Computed values

| Crystal | Symmetry | Case | Functional | Remark | Substitution energy E_sub [eV] |
|---|---|---|---|---|---|
| K3N (potassium nitride) | P6_3/mcm, hexagonal | O replacing N, 1/6 substitution | r²SCAN | - | -5.21 |
| Au5Ag2In6Sb2 (gold silver indium antimonide) | P1, triclinic | Ge replacing In (site 4 of 6), 1/12 substitution | GGA-PBEsol | - | 0.57 |
| BaSrSn2Se4 | P2/m | Ge substituting for Sn (site 1 of 2), 1 in 8 | r2SCAN-L | doubtful: it includes the strain energy of another functional's geometry | 0.58 |
| Mg-La-Bi compound MgLa3Bi5 | P6_3/mcm, hexagonal | Pb replacing Bi (8-fold site), 1/20 substitution | r²SCAN | - | 0.40 |
| ordered In0.5Ga0.25Al0.25As | Pm, monoclinic | P replacing As (next to 1 Ga and 3 In), 1/16 substitution | GGA-PBEsol | - | -0.14 |
| IrAl2O6 (iridium aluminum oxide) | P4_2/mnm, tetragonal | Hg replacing Al, 1/8 substitution | GGA-PBEsol | - | 8.57 |
| In5GaAs3Sb3 | Pmm2, orthorhombic | Si replacing In (site 5 of 5), 1/10 substitution | LDA | doubtful: it includes the strain energy of another functional's geometry | 1.03 |
| GaAlPSb | Pm | Ge substituting for Sb (site 2 of 2), 1 in 8 | HSE | doubtful: it includes the strain energy of another functional's geometry | 0.90 |
| In7AlP2Sb6 | Pm | Ti substituting for In (site 3 of 7), 1 in 14 | r2SCAN+D3(BJ) | - | 0.46 |
| Ni2Ge (nickel germanide) | P6_3/mmc, hexagonal | Pt replacing Ni (14-fold site), 1/24 substitution | MS-B86bl | doubtful: it includes the strain energy of another functional's geometry | 0.03 |
| Ta5Si3 (tantalum silicide) | Fmmm, orthorhombic | In replacing Si (10-fold site), 1/12 substitution | r2SCAN+SOC | doubtful: it includes the strain energy of another functional's geometry | 1.88 |
| Sc-Fe-Al compound ScFeAl5 | P4/mmm, tetragonal | Ni replacing Fe, 1/4 substitution | optB88-vdW | doubtful: it includes the strain energy of another functional's geometry | -0.68 |